Crystal & System & Theory & Remark & Diffusion barrier (highest point on the lowest-barrier path through the glass, relative to the lowest-energy site) [eV] \\
\hline
non-crystalline SiOₓ of composition x = 1.75 (Si$_{40}$O$_{70}$ cell) & one He atom, at one cell's bottleneck, in a ring of 7 Si and 7 O atoms, centred 2.07 Å from the nearest atom of the undisturbed glass, closest contact He to O 2.28 Å & rev-vdW-DF2 on r2SCAN+rVV10 geometries & not checked against measurements; the glass is a bond-switching model; a structure isn't fully relaxed & 0.51 \\